## Ir2PdSi2 (P4/mbm)
SevenNet-0 (machine-learned potential) results
remark: without LO-TO splitting
highest zone-center phonon: 406 cm⁻¹

## tetragonal B₇N₄P₃ (I4̄m2, #119)
DFT (r2SCAN) results
remark: without LO-TO splitting
highest zone-center phonon: 1075 cm⁻¹

## monoclinic RbKS₅ (Cm, #8)
DFT-PBEsol results
remark: without LO-TO splitting
highest zone-center phonon: 489 cm⁻¹

## WTi5 (R32), on the lattice of WAl5
DFT-PBEsol results
remark: without LO-TO splitting
highest zone-center phonon: 337 cm⁻¹